Computed values

| Compound | Space group | Case | Theory | Work function φ [eV] |
|---|---|---|---|---|
| orthorhombic Sc₃AsS₂ | Immm | (103) facet | DFT (r2SCAN) | 3.11 |
| ErCu2In | Fm-3m | (331) surface | DFT (PBEsol) | 3.53 |